We ran LAK on r2SCAN geometries on an O atom (bonded to 2 In and 1 Zn; 3.30 Å from the defect) at an O vacancy (charge +2; the missing O was bonded to 2 In and 1 Zn; nearest metals In at 2.2 Å, Ga at 2.4 Å, Zn at 2.7 Å, Ga at 3.0 Å and In at 3.0 Å) in amorphous-phase InGaZnO₄ (remark: such values missed their lab check; a learned potential made the glass) and found that its quadrupole coupling C_Q of ¹⁷O is 2.75 MHz.
We ran r²SCAN on an O atom (bonded to 1 In and 2 Zn; 3.18 Å from the defect) at an O vacancy (charge +2; the missing O was bonded to 1 In and 3 Zn; nearest metals Zn at 1.9 Å, In at 2.1 Å, Zn at 2.2 Å, Zn at 3.1 Å and Zn at 3.2 Å) in a-In-Zn-O (cation ratio In:Zn = 1:1) (remark: such values missed their lab check; a learned potential made the glass) and found that its quadrupole coupling C_Q of ¹⁷O is 4.82 MHz and its field-gradient asymmetry η is 0.80.
We ran r²SCAN on an O atom (bonded to 2 Ga and 1 Zn; 3.35 Å from the defect) at interstitial H (charge -1; as a hydroxyl; nearest metals Ga at 2.4 Å, Zn at 2.5 Å, Zn at 2.5 Å, Zn at 2.7 Å and Ga at 2.7 Å) in amorphous multicomponent oxide with In, Ga and Zn cations in a mole ratio of 1:3:2 (remark: such values missed their lab check; a learned potential made the glass; metals trap two of the electrons, and in HSE06 such forms are almost never as stable as charge +1; includes a lasting rearrangement of the glass) and found that its quadrupole coupling C_Q of ¹⁷O is 5.29 MHz and its field-gradient asymmetry η is 0.58.
We ran LAK on r2SCAN geometries on an O atom (bonded to 2 In and 2 Zn; 3.40 Å from the defect) at an O vacancy (charge 0; the missing O was bonded to 1 In and 3 Zn; nearest metals Zn at 1.4 Å, Zn at 1.8 Å, In at 2.0 Å, Zn at 2.5 Å and Zn at 3.1 Å) in amorphous In-Zn oxide (In:Zn = 1:3) (remark: such values missed their lab check; a learned potential made the glass; the structure isn't a minimum in HSE06) and found that its quadrupole coupling C_Q of ¹⁷O is -1.74 MHz.
We ran LAK on r2SCAN geometries on an O atom (bonded to 1 In, 1 Ga and 1 Zn; 2.89 Å from the defect) at an O vacancy holding one H (charge +1; as H on metal; the missing O was bonded to 4 In; nearest metals In at 2.0 Å, In at 2.3 Å, In at 2.4 Å, In at 2.4 Å and In at 3.4 Å) in amorphous In-Ga-Zn oxide (In:Ga:Zn = 3:1:2) (remark: such values missed their lab check; a learned potential made the glass; the structure isn't a minimum in HSE06; includes a lasting rearrangement of the glass; the sign means little, as η is near 1) and found that its quadrupole coupling C_Q of ¹⁷O is -2.45 MHz.